Simulation summary

According to HSE, the bismuth pyrotitanate (110) surface (C2/m, No. 12) (d_slab = 16.7 Å) has a theoretical smallest direct gap of 3.977 eV. Experiment gives bulk Bi2Ti2O7 (Fd-3m) a band gap of 2.9 eV (powder).

According to TASK, a nanosheet of Bi₃SbS₂Te₄ (Pm, No. 6) (1L) has a theoretical smallest direct gap of 1.633 eV.

At the r2SCAN+D3(BJ) level, InGa3Se3S (Pm) shows a theoretical smallest direct gap of 1.278 eV.

At the HSE level, a (112̄0) thin film of MgLa₂HfO₆ (~11 Å thick) shows a theoretical smallest direct gap of 5.230 eV.

According to r2SCAN+D3(BJ), AuPS₂ (Pm, No. 6) has a theoretical smallest direct gap of 1.061 eV.

At the HSE06+D3(BJ) level, a sheet of InSnTe (R-3m) (2 layers) shows a theoretical smallest direct gap of 0.717 eV.

According to HSE, the RaCd₂As₂ (112̄0) surface (P3̄m1, No. 164) (d_slab = 9.1 Å) has a theoretical smallest direct gap of 0.910 eV.

According to PBE0@PBE, Ba₂TlPCl₂ (P6̄m2, No. 187) has a theoretical smallest direct gap of 2.038 eV.

At the HSEsol+SOC level, ThNiPb (F4̄3m, No. 216) (remark: doubtful: the gap is so narrow that the bands may be crossed or inverted) shows a theoretical smallest direct gap of 0.076 eV.

At the HSE level, the Ca₂ZrO₄ (010) surface (Pbam, No. 55) (d_slab = 9.8 Å) shows a theoretical smallest direct gap of 4.764 eV.

At the HSE level, the RbCuTe₃ (001) surface (C2/c, No. 15) (d_slab = 3.8 Å) shows a theoretical smallest direct gap of 1.642 eV.

At the HSE level, the InGa₃AlSb₅ (010) surface (Cm, No. 8) (d_slab = 6.6 Å) shows a theoretical smallest direct gap of 0.806 eV.